Simulation summary

formula & symmetry & case & theory & remark & defect formation enthalpy ΔH_f [eV] \\
\hline
Al3 Fe1 Si2 Zr3 & P31m & neutral Vac(Si), relative to the pure elements, supercell of 27 atoms & PET-OMat-S (machine-learned potential) & - & 2.43 \\
In4PSb3 & R3m & neutral Sb interstitial, 32-atom cell, from the pure elements & LDA & doubtful: it includes the strain energy of another functional's geometry & 1.58 \\
C1 Co1 Mg1 Ni2 & P4/mmm & neutral Vac(C), relative to the pure elements, supercell of 30 atoms & PBEsol & - & 0.05 \\
Al1 In1 N4 Sc2 & P4/mmm & neutral Vac(In), relative to the pure elements, supercell of 32 atoms & PBEsol & - & 3.91 \\
TiWSi & Pnma & neutral Si vacancy, 24-atom cell, from the pure elements & PET-OMAD-S (machine-learned potential) & - & 3.69 \\
Cd5 S4 Se2 Zn1 & Pmm2 & neutral Zn(Cd) (next to 3 S and 1 Se), relative to the pure elements, supercell of 24 atoms & r²SCAN+D3(BJ) & - & -0.19 \\
Ag1 Al1 Au1 Y1 & F-43m & neutral Ag(Al), relative to the pure elements, supercell of 32 atoms & r2SCAN & - & 0.56 \\
CsMnVCl6 & P312 & neutral Cs interstitial, 27-atom cell, from the pure elements & r²SCAN+rVV10 & doubtful: the reference from which the result counts may be unsound & -3.23 \\
C1 Sc1 Se1 Y1 & P6_3mc & neutral Y(i), relative to the pure elements, supercell of 32 atoms & HSE06 & doubtful: it includes the strain energy of another functional's geometry & 5.59 \\
Ga2 Mg2 Pt3 & R-3m & neutral Ga(i), relative to the pure elements, supercell of 28 atoms & HSE06 & doubtful: it includes the strain energy of another functional's geometry & 0.97 \\
Ca2 Ga7 Zn1 & P-4m2 & neutral Vac(Ca), relative to the pure elements, supercell of 30 atoms & r2SCAN & - & 2.66 \\
K2 Te2 Zn1 & C2/c & neutral Vac(Te), relative to the pure elements, supercell of 30 atoms & HSE06 & doubtful: it includes the strain energy of another functional's geometry & 2.99 \\